Calculations on trigonal MgLaPt₂Al₂ (P3̄m1, #164) with GGA-PBEsol yield a C33 of 116.1 GPa, a C44 of 16.50 GPa, a ν (Hill average) of 0.373, a longitudinal wave speed cL in a polycrystal of 4.017 km s⁻¹, a speed of sound (shear waves, polycrystal) of 1.805 km s⁻¹ and an elastic Debye temperature θD of 225.9 K.
Calculations on monoclinic Hf₂TaNbC₄ (P2/m, #10) with OFR2 yield a volume of 11.7 Å³/atom.
With GGA-PBEsol, we obtain for tetragonal Rb₂NaTcO₄ (I4̄, #82) a lowest optical phonon frequency at Γ (imaginary shown as negative) of 60.42 cm-1.
With GGA-PBEsol, we obtain for tetragonal ordered ZnS₀.₅Se₀.₅ (I4̄2d, #122) (+0.5% (110) biaxial strain) an E(ε) − E(0) of 0.426 meV/atom and an avg. in-plane stress (+ = tension) of 0.658 GPa.
With GGA-PBEsol, we obtain for SrYAuS3 (Cmcm) a heat of formation of -1.63 eV atom⁻¹.
Calculations on monoclinic ordered Sn₀.₅Si₀.₅C (Cm, #8) with DFT-LDA (remark: doubtful: it includes the strain energy of another functional's geometry) yield a heat of formation of 0.61 eV atom⁻¹.
With r²SCAN+rVV10, we obtain for trigonal Co₂Al₂Si (P3̄m1, #164) (+1% [0001] uniaxial strain) a calculated Eg of 0.00 eV.
With HSE, we obtain for tetragonal BaAg₂SiSe₄ (I4̄2m, #121) (+0.5% (001) biaxial strain) a calculated Eg of 1.20 eV. As measured, unstrained BaAg2SiSe4 (tetragonal, I-42m) has a band gap of 1.83 eV.
Calculations on CuAlTe2 (R-3m) with r²SCAN yield a density of states N(E) averaged over approximately EF ± 0.2 eV of 0.409 states/eV per atom, a Fermi velocity averaged over the Fermi surface of 5.337 10⁵ m/s, a free-carrier plasma energy averaged over all directions of 4.036 eV, a free-carrier plasma energy in the ab plane of 3.945 eV, a Drude ħω_p (c-axis component) of 4.211 eV and a direction-averaged resistivity scaling figure of merit (ρ0λ) of 18.57 10⁻¹⁶ Ω m².
Calculations on cubic Ca₃GaO (Pm3̄m, #221) (-1.6% (001) biaxial strain) with GGA-PBEsol (remark: without LO-TO splitting) yield a highest phonon wavenumber at q = 0 (without LO–TO splitting) of 334 cm-1.
With SG4, we obtain for Ca2Zn3Al (Cm) a heat of formation of -0.26 eV atom⁻¹.
With r²SCAN, we obtain for Be2Mg2Se3Te (R3m) a heat of formation of -0.94 eV atom⁻¹.